First-principles data

RbK2I3 in Immm, Ba substituting for K, 1 in 10 by PET-MAD-S 1.6 (machine-learned potential) => ΔE_sub -0.78 eV